Q: What does r2SCAN give for an In atom (bonded to 5 O; 3.03 Å from the defect) at an O vacancy holding one H (charge -1; as H on metal; the missing O was bonded to 2 In and 1 Ga; nearest metals Ga at 2.1 Å, Ga at 2.3 Å, In at 2.6 Å, In at 2.8 Å and In at 3.5 Å) in glassy InGaZnO4 (remark: not checked against measurements; a learned potential made the glass; it may ionize in a larger cell; metals trap two of the electrons, and in HSE06 such forms are almost never as stable as charge +1; without the cell's charged background, about 0.2 eV higher per unit of positive charge; with the core hole its sign may differ)?
A: The In 1s XPS binding energy shift (initial-state approximation) referenced to the mean of all In sites in the defect-free film is -0.04 eV and the initial-state In 1s core-level binding energy shift relative to the same atom in the defect-free structure is 0.20 eV.